Calculated properties

CaMgMo2N6 (P1) | vdW-DF | calculated E_g (direct) 0.323 eV
TiMo2S8 (C2/m), on the lattice of ZrMo2S8 | LDA | D(E) averaged from about 0.4 eV below to about 0.4 eV above E_F 0.356 states/eV per atom
NiPbCl6 (R-3) | LDA+U | calculated band gap 0.29 eV
Ba4CuAgAu2O8 (I4/mmm) | PBEsol+DMFT | largest paramagnetic-state d-shell local moment at long times 0.089 μ_B | largest instantaneous d-shell magnetic moment 0.794 μ_B | ratio of the quasiparticle effective mass to the band mass 1.015
ZrRu5Si4 (P4/mmm), +1.12% shear strain between [001] and [100] | HSE06 | D(E) averaged from about 0.2 eV below to about 0.2 eV above E_F 0.276 states/eV per atom | E_strained − E_unstrained -0.427 meV/atom | shear component of the stress tensor -0.171 GPa
GaAl5B2N8 (P3m1) | r2SCAN | hole eff. mass (directional harmonic avg.) 0.811 m_e
C10H8Cl2F2N2Pt (P-1), at 1 GPa | HISS | calculated band gap 4.23 eV
cubic KTaO3, +2% biaxial strain in the (110) plane | WC (remark: doubtful) | hole eff. mass (directional harmonic avg.) 1.490 m_e
Pd3Ga (Pm-3m) | PET-MAD-S 1.6 (machine-learned potential) | bulk modulus B_0 160 GPa
SbInF6 (R-3) | PET-MAD-S 1.6 (machine-learned potential) (remark: without LO-TO splitting) | ω_max(Γ) 531 cm^-1
C2Cl4N3As (Cmcm) | HISS | calculated band gap 4.82 eV
La2Cu2AlGa5 (Amm2), -1.2% uniaxial strain along [001] | r2SCAN | maximum first-shell Al–neighbour separation r_max 2.660 angstrom | mean ε_trans 0.435 %